Computed values

formula, case, theory, remark, additional specific resistance due to the solute [fΩ m²], RA [fΩ m²], average reflection probability R [%], Landauer conductance per unit cross-sectional area [×10¹⁵ S/m²]
Co at the Σ7 (321)[-111] symmetric tilt grain boundary in fcc Ir, "substituting for Ir, 3.62 solute atoms per nm²", r²SCAN + Landauer transport, this method missed its lab check on pure metals' clean boundaries; what a magnetic solute adds depends strongly on the functional; may not be converged, 0.124, 0.879, 63.8, 0.7255